Simulation summary

| Compound | Symmetry | Case | Method | Mean nearest-neighbour (NN) spacing [Å] | Film thickness measured between the outermost atomic centers [Å] | Shortest interatomic distance [Å] |
|---|---|---|---|---|---|---|
| Ag2MgGeTe4 (100) | I-42m | 9.5 Å thick | hybrid DFT (HSE06) | 2.631 | 9.712 | 2.545 |
| GaBi3O6 (001) | P21/c | 4.1 Å thick | DFT-PBEsol | 1.994 | 4.298 | 1.909 |
| NiZrGe (010) | Pnma | 7.7 Å thick | DFT (r2SCAN) | 2.437 | 6.210 | 2.336 |
| Zn2SeTe (110) | I-42d | 18.6 Å thick | hybrid DFT (HSE06) | 2.499 | 17.22 | 2.391 |